First-principles data

We ran r²SCAN on Ni9CuAl2 (No. 123) and found that its mean Bader charge on nickel atoms is -0.46 e, its mean Bader charge on copper atoms is 0.04 e and its mean Bader charge on aluminum atoms is 2.06 e.
We ran r²SCAN on RhPtZnAl (No. 216) and found that its enthalpy of formation is -0.86 eV atom⁻¹.